Sc2TeSe2 (Immm), interstitial Se
functional: r²SCAN+rVV10 with HSE06 band edges
remark: further charges may be stable
unpaired electron number in the q = 0 state: 0.00
unpaired electron number in the q = -1 state: 1
unpaired electron number in the q = -2 state: 0.00

double perovskite Sr$_2$SmSbO$_6$, Sr-site La, in the growth that favours it most
functional: r²SCAN with HSE06 band edges
formation energy (charge +1, Fermi level at VBM): -2.99 eV
formation energy (charge -1, Fermi level at VBM): 6.58 eV

Mg$_3$V$_2$O$_8$ (#166), H in an interstitial position, in the growth that favours it most
functional: r²SCAN with HSE06 band edges
formation energy ΔE$_f$ with the Fermi level at the center of the bandgap: 0.06 eV

Zn$_3$BeSe$_4$ (#215), antisite Zn on the Se sublattice
functional: r²SCAN with HSE06 band edges
PL band width W(300 K) for electron capture by the +1 state: 0.48 eV

monoclinic ZrO$_2$ (#14), Zr-site Ga neighboring Zr-site Ta
functional: DFT-HSE06
remark: some electrons of Ga_Zr–Ta_Zr(-3) may be the host's own
transition level ε(1−/3−) measured from the VBM: 5.17 eV
transition level ε(1−/3−) measured down from the CBM: 0.03 eV

rutile SnO$_2$, diffusion of Sn-site Ti via Sn vacancies, 4- charge state
functional: DFT-HSE06
remark: r2SCAN's value in the smaller cell, where this and the later corrections are taken, differs from the larger cell's by 0.29 eV; this method missed its lab check
diffusion barrier along [0 0 1]: 3.28 eV

monoclinic HfO$_2$, missing Hf atom neighboring Li in an interstitial position
functional: PBE0
remark: the host may rearrange around v_Hf(-2)
pairing energy for v$_{\mathrm{Hf}}$′′ + Li$_{\mathrm{i}}^{•}$ ⇌ (v$_{\mathrm{Hf}}$–Li$_{\mathrm{i}}$)′ (positive if bound): 3.19 eV

luzonite-type In$_{0.25}$Ga$_{0.75}$P, In-site Mg
functional: r²SCAN with HSE06 band edges
transition level ε(0/1−) measured from the VBM: 0.06 eV
transition level ε(0/1−) measured down from the CBM: 1.99 eV

HoAu$_2$(001) surface (#139), Au termination above Ho
functional: DFT-r2SCAN
outward displacement of the outermost Au atoms relative to the slab centre: -0.02 Å

Ag$_5$(PO$_4$)Se (#129), self-trapped hole (STH)
functional: DFT-r2SCAN
remark: no self-trapped carrier was found
self-trapping energy: 0.00 eV

CdS(10-10) surface (#186), a half-occupied layer of CdS termination above CdS
functional: r²SCAN+rVV10
filled surface-state position with respect to the VB maximum: 1.07 eV
directionally averaged tensile surface stress: -0.3 N/m

Ca$_2$PN$_3$(001) surface (#64), N termination above Ca, from the bulk band edges
functional: DFT-HSE06
electron affinity: 0.85 eV